Simulation summary

MnSe (Pmc21) by DFT-PBE → largest spin moment on one atom 4.434 μB
Ni2CuBa2O5 (#65) by PBE+U → largest spin moment on one atom 1.710 μB
Cu5Co4BaGe4 (#140) by DFT-PBE → largest spin moment on one atom 1.470 μB
NiMn2Rb2O4 (#15) by DFT-r2SCAN → largest spin moment on one atom 4.360 μB
Bi4HgNiRb6 (#59) by DFT-PBE → largest spin moment on one atom 0.000 μB
V2LiO5 (#31) by DFT-r2SCAN → largest spin moment on one atom 0.930 μB
TiScLa2O6 (#123) by DFT-PBEsol (remark: doubtful) → largest spin moment on one atom 0.000 μB
RbCeOSe (Pmm2) by DFT-r2SCAN → largest spin moment on one atom 0.859 μB